With r2SCAN, we obtain for a Ga atom (bonded to 4 O at 1.87 to 1.91 Å) in Ga2O3 with an amorphous structure (quenched structure 3, no defects) (remark: such values missed their lab check; a learned potential made the glass) a ⁷¹Ga quadrupolar coupling constant C_Q of 12.7 MHz and an electric-field-gradient (EFG) asymmetry η of 0.36. With r2SCAN, we obtain for a Ga atom (bonded to 5 O; 3.92 Å from the defect) at interstitial H (charge -1; as H on metal; nearest metals Zn at 1.7 Å, Zn at 1.8 Å, In at 3.1 Å, In at 3.4 Å and Zn at 3.7 Å) in underdense amorphous InGaZnO4 of density 5.24 g/cm³ (remark: such values missed their lab check; a learned potential made the glass; the structure isn't a minimum in HSE06; usually not the lowest form at this charge; includes a lasting rearrangement of the glass) a ⁷¹Ga quadrupolar coupling constant C_Q of -14.6 MHz and an electric-field-gradient (EFG) asymmetry η of 0.73. With r2SCAN with semicore states, we obtain for a Ga atom (bonded to 4 O at 1.81 to 1.95 Å) in In-Ga-Zn oxide (amorphous, 1:3:2 metal atomic ratio) (quenched structure 3, no defects) (remark: such values missed their lab check; a learned potential made the glass) a ⁷¹Ga quadrupolar coupling constant C_Q of -31.0 MHz. With r2SCAN, we obtain for a Ga atom (bonded to 4 O at 1.81 to 1.91 Å) in In-Ga-Zn oxide (amorphous, 4:2:3 metal atomic ratio) (quenched structure 4, no defects) (remark: such values missed their lab check; a learned potential made the glass) a ⁷¹Ga quadrupolar coupling constant C_Q of 17.9 MHz and an electric-field-gradient (EFG) asymmetry η of 0.11. Calculations on a Ga atom (bonded to 4 O; 2.52 Å from the defect) at interstitial H (charge -1; as a hydroxyl; nearest metals Ga at 2.4 Å, Ga at 2.5 Å, Zn at 2.5 Å, Ga at 2.7 Å and Ga at 2.9 Å) in amorphous ternary oxide containing gallium and zinc in a mole ratio of 1 to 1 with LAK on r2SCAN geometries (remark: such values missed their lab check; a learned potential made the glass; metals trap two of the electrons, and in HSE06 such forms are almost never as stable as charge +1; includes a lasting rearrangement of the glass; the sign means little, as η is near 1) yield a ⁷¹Ga quadrupolar coupling constant C_Q of -19.2 MHz. With HSE06 on r2SCAN geometries, we obtain for a Ga atom (bonded to 5 O; 3.80 Å from the defect) at interstitial H (charge -1; as H on metal; nearest metals In at 2.1 Å, In at 2.2 Å, In at 2.2 Å, In at 2.9 Å and Zn at 2.9 Å) in In-Ga-Zn oxide (amorphous, 5:1:6 metal atomic ratio) (remark: such values missed their lab check; a learned potential made the glass; usually not the lowest form at this charge; the sign means little, as η is near 1) a ⁷¹Ga quadrupolar coupling constant C_Q of 13.6 MHz. Calculations on a Ga atom (bonded to 5 O at 1.91 to 2.03 Å) in amorphous In-Ga oxide (In:Ga = 1:5) (defect-free, quenched sample 1) with r2SCAN (remark: such values missed their lab check; a learned potential made the glass) yield a ⁷¹Ga quadrupolar coupling constant C_Q of 9.9 MHz and an electric-field-gradient (EFG) asymmetry η of 0.32. Calculations on a Ga atom (bonded to 4 O; 3.64 Å from the defect) at interstitial H (charge +1; as a hydroxyl; nearest metals In at 2.5 Å, Zn at 2.5 Å, In at 2.7 Å, In at 2.7 Å and Zn at 2.7 Å) in In-Ga-Zn oxide (amorphous, 1:1:2 metal atomic ratio) with HSE06 on r2SCAN geometries (remark: such values missed their lab check; a learned potential made the glass) yield a ⁷¹Ga quadrupolar coupling constant C_Q of 18.6 MHz. Calculations on a Ga atom (bonded to 4 O at 1.81 to 1.87 Å) (the lower in coupling of 2 such) in In-Ga-Zn oxide (amorphous, 1:1:4 metal atomic ratio) (quenched structure 3, no defects) with r2SCAN (remark: such values missed their lab check; a learned potential made the glass) yield a ⁷¹Ga quadrupolar coupling constant C_Q of -10.9 MHz and an electric-field-gradient (EFG) asymmetry η of 0.55. With LAK on r2SCAN geometries, we obtain for a Ga atom (neighbours O at 1.86, 1.89 and 1.90 Å; H at 1.53 Å; nearest metal In at 2.96 Å; 1.53 Å from the defect) at an O vacancy holding two H (charge 0; as two H on metals; the missing O was bonded to 3 In and 1 Ga; nearest metals Ga at 1.9 Å, In at 2.3 Å, In at 2.6 Å, In at 2.6 Å and Ga at 3.3 Å) in In-Ga-Zn oxide (amorphous, 2:1:2 metal atomic ratio) (remark: such values missed their lab check; a learned potential made the glass) a ⁷¹Ga quadrupolar coupling constant C_Q of -24.3 MHz and an electric-field-gradient (EFG) asymmetry η of 0.26. Calculations on a Ga atom (bonded to 4 O; 2.84 Å from the defect) at an O vacancy (charge +2; the missing O was bonded to 1 In, 2 Ga and 1 Zn; nearest metals Ga at 2.4 Å, Zn at 2.5 Å, In at 2.5 Å, Ga at 2.8 Å and Ga at 3.6 Å) in In-Ga-Zn oxide (amorphous, 1:2:1 metal atomic ratio) with LAK on r2SCAN geometries (remark: such values missed their lab check; a learned potential made the glass) yield a ⁷¹Ga quadrupolar coupling constant C_Q of 17.1 MHz. Calculations on a Ga atom (bonded to 4 O at 1.85 to 1.93 Å) in amorphous ternary oxide containing indium and gallium in a mole ratio of 1 to 2 (quenched structure 2, no defects) with r2SCAN with semicore states (remark: such values missed their lab check; a learned potential made the glass) yield a ⁷¹Ga quadrupolar coupling constant C_Q of 16.3 MHz. With LAK on r2SCAN geometries, we obtain for a Ga atom (bonded to 4 O; 3.98 Å from the defect) at an O vacancy holding one H (charge +1; as H on metal; the missing O was bonded to 2 In, 1 Ga and 1 Zn; nearest metals Ga at 1.8 Å, In at 2.1 Å, Zn at 2.5 Å, In at 2.5 Å and In at 3.6 Å) in amorphous In-Ga-Zn oxide (In:Ga:Zn = 2:3:1) (remark: such values missed their lab check; a learned potential made the glass) a ⁷¹Ga quadrupolar coupling constant C_Q of 12.4 MHz. Calculations on a Ga atom (bonded to 6 O at 1.90 to 2.27 Å) in amorphous In-Ga-Zn oxide (In:Ga:Zn = 2:1:1) (defect-free, quenched sample 3) with LAK on r2SCAN geometries (remark: such values missed their lab check; a learned potential made the glass) yield a ⁷¹Ga quadrupolar coupling constant C_Q of 10.1 MHz. With HSE06 on r2SCAN geometries, we obtain for a Ga atom (bonded to 4 O at 1.82 to 1.86 Å) in amorphous In-Ga-Zn oxide (In:Ga:Zn = 1:4:1) (defect-free, quenched sample 1) (remark: such values missed their lab check; a learned potential made the glass) a ⁷¹Ga quadrupolar coupling constant C_Q of 9.4 MHz. Calculations on a Ga atom (bonded to 4 O; 3.91 Å from the defect) at interstitial H (charge -1; as H on metal; nearest metals Ga at 1.6 Å, Ga at 2.1 Å, Ga at 2.9 Å, Zn at 3.1 Å and Zn at 3.2 Å) in amorphous ternary oxide containing gallium and zinc in a mole ratio of 2 to 1 with LAK on r2SCAN geometries (remark: such values missed their lab check; a learned potential made the glass; usually not the lowest form at this charge; includes a lasting rearrangement of the glass; the sign means little, as η is near 1) yield a ⁷¹Ga quadrupolar coupling constant C_Q of 9.2 MHz. With LAK on r2SCAN geometries, we obtain for a Ga atom (bonded to 5 O; 4.00 Å from the defect) at an O vacancy (charge 0; the missing O was bonded to 1 Ga and 2 Zn; nearest metals Ga at 1.6 Å, Zn at 1.7 Å, Zn at 1.7 Å, Zn at 3.0 Å and Zn at 3.2 Å) in In-Ga-Zn oxide (amorphous, 5:1:3 metal atomic ratio) (remark: such values missed their lab check; a learned potential made the glass) a ⁷¹Ga quadrupolar coupling constant C_Q of -22.9 MHz. Calculations on a Ga atom (neighbours O at 1.79, 1.85 and 1.87 Å; H at 1.65 Å; nearest metal Ga at 2.83 Å; 1.65 Å from the defect) at an O vacancy holding two H (charge +2; as one H on metal and a hydroxyl; the missing O was bonded to 1 In and 2 Ga; nearest metals In at 2.0 Å, Ga at 2.2 Å, Ga at 2.2 Å, Ga at 3.2 Å and In at 3.3 Å) in amorphous ternary oxide containing indium and gallium in a mole ratio of 1 to 1 with r2SCAN (remark: such values missed their lab check; a learned potential made the glass; the structure isn't a minimum in HSE06; the sign means little, as η is near 1) yield a ⁷¹Ga quadrupolar coupling constant C_Q of -24.2 MHz and an electric-field-gradient (EFG) asymmetry η of 0.99. With HSE06 on r2SCAN geometries, we obtain for a Ga atom (bonded to 5 O; 3.25 Å from the defect) at an O vacancy holding two H (charge +2; as one H on metal and a hydroxyl; the missing O was bonded to 2 In, 1 Ga and 1 Zn; nearest metals Ga at 1.9 Å, Zn at 2.4 Å, In at 2.7 Å, In at 3.0 Å and In at 3.7 Å) in In-Ga-Zn oxide (amorphous, 3:2:1 metal atomic ratio) (remark: such values missed their lab check; a learned potential made the glass) a ⁷¹Ga quadrupolar coupling constant C_Q of 4.6 MHz. Calculations on a Ga atom (bonded to 5 O at 1.87 to 2.26 Å) in amorphous ternary oxide containing indium and gallium in a mole ratio of 3 to 1 (quenched structure 1, no defects) with r2SCAN (remark: such values missed their lab check; a learned potential made the glass) yield a ⁷¹Ga quadrupolar coupling constant C_Q of -7.2 MHz and an electric-field-gradient (EFG) asymmetry η of 0.57.